| Compound | Case | Functional | Remark | Effective coordination number of Ca | Mean bond length at Ca sites [angstrom] | Effective coordination number of Zr | Mean bond length at Zr sites [angstrom] | Effective coordination number of O | Mean bond length at O sites [angstrom] |
|---|---|---|---|---|---|---|---|---|---|
| P42/nmc tetragonal ZrO2, Ca on 3.12% of cation sites, compensating O vacancies on 1.56% of O sites | in-plane cell vectors of the polar phase's (111) plane scaled by +3% biaxial strain, own orientation of lowest energy, one special quasi-random Zr31CaO63 cell | r2SCAN+rVV10 | the tetragonal cell is distorted, and is tetragonal only on average | 6.0 | 2.319 | 6.3 | 2.143 | 3.2 | 2.147 |